Computed values

[BLYP] Y2Ni8SnGe (Immm) (remark: doubtful: it includes the strain energy of another functional's geometry): mixing enthalpy with respect to Cmmm YNi4Sn and Cmmm YNi4Ge = 4.235 meV atom⁻¹